DFT results

formula  symmetry  functional  result
tetragonal LaPd2Si2  P4/nmm, tetragonal  r2SCAN  interband part of Im ε(ω) at a photon energy of 0.5 eV 66; interband part of Im ε(ω) at a photon energy of 0.75 eV 40; interband part of Im ε(ω) at a photon energy of 1 eV 25; interband part of Im ε(ω) at a photon energy of 1.25 eV 22; interband part of Im ε(ω) at a photon energy of 1.5 eV 17; interband part of Im ε(ω) at a photon energy of 2 eV 12
tetragonal Sr2Pt4CuAl3  P-4m2, tetragonal  r2SCAN  width of the energy range where the principal components of Re ε differ in sign 0.00 eV; mean imaginary dielectric constant ε₂ due to interband transitions at wavelengths of 800 to 2500 nm 39
tetragonal EuAl4  I4/mmm, tetragonal  r2SCAN  bare Drude plasma energy 3.90 eV; smallest principal value of unscreened ħω_p 2.91 eV; position of the lowest plasmon resonance 13.62 eV; solar absorptance of an opaque sample 40 %; luminous transmittance T_lum for a 10 nm thin film 16 %; width of the energy range where the principal components of Re ε differ in sign 0.00 eV
triclinic CaFe(NO)(CN)5·4H2O  P-1, triclinic  r2SCAN+rVV10  elastic tensor component C44 9.6 GPa; elastic tensor component C55 6.2 GPa; elastic tensor component C66 16.3 GPa; elastic tensor component C14 -0.8 GPa; elastic tensor component C15 -0.9 GPa; elastic tensor component C16 2.9 GPa
trigonal Gd2H2I3Cl  P3m1, trigonal  r2SCAN+rVV10  hole eff. mass (ab plane) 1.2 m₀; hole effective mass along c 6.1 m₀
monoclinic CsTh2(PO4)3  C2/c, monoclinic  r2SCAN  mean Cs Bader volume 31.9 Å³; mean Th Bader volume 17.0 Å³; mean P Bader volume 2.8 Å³; mean O Bader volume 14.7 Å³
CaAg(SeO4)2  C2/m  HSE06  largest unsigned sphere-projected magnetic moment among silver sites 0.55 μB; largest unsigned sphere-projected magnetic moment among oxygen sites 0.10 μB
triclinic Li2CaNpBr8  P-1, triclinic  HSE06  calculated band gap 2.9 eV
monoclinic Sn3Se2S2  C2/m, monoclinic  r2SCAN+rVV10  mean Sn Bader volume 20.3 Å³; mean Se Bader volume 32.4 Å³; mean S Bader volume 27.0 Å³
monoclinic Ca2RuSbO6  P2_1/c, monoclinic  r2SCAN  calcium electric field gradient (Vzz) -2.46 ×10²¹ V/m²; calcium electric field gradient (EFG) asymmetry parameter 0.16; Ca quadrupolar coupling constant CQ (absolute value) 2.42 MHz; highest nuclear quadrupole resonance frequency of calcium 0.518 MHz; ruthenium electric field gradient (Vzz) -17.1 ×10²¹ V/m²; ruthenium electric field gradient (EFG) asymmetry parameter 0.55
NiSnBi  R-3m  r2SCAN+rVV10  lightness (L*) 80; a* -2; b* value 1; colour coordinate C* (CIELAB) 2
BaSr2In2O6  I4mm  r2SCAN  density-of-states mass of conduction electrons 0.37 m₀; effective DOS Nc (T = 300 K) 5.6e+18 cm^-3; E_CB2 − E_CB1 1.89 eV; hole effective mass mh* 0.89 m₀; hole DOS effective mass 1.8 m₀; valence band effective density of states Nv at room temperature 6.1e+19 cm^-3